First-principles data

InAlO3 in C2/m, monoclinic / SevenNet-l3i5 (machine-learned potential) (remark: doubtful: the cell and its end members may not have kept one structure) / ΔH_mix relative to In2O3 (C2/m) and Al2O3 (C2/m): -13.00 meV atom⁻¹
AlIn3O6 in Cm / DFT (PBE) / ΔH_mix relative to In2O3 (C2/m) and Al2O3 (C2/m): 84.77 meV atom⁻¹